At the DFT-HSE06 level, interstitial Pt in amorphous InGaZnO4 (mean over sites) (remark: this method failed its lab check; a learned potential made the glass; often metastable) shows a trap level Et − Ev (1+/2+) of 2.65 eV and a trap depth Ec − Et (1+/2+) of 0.04 eV.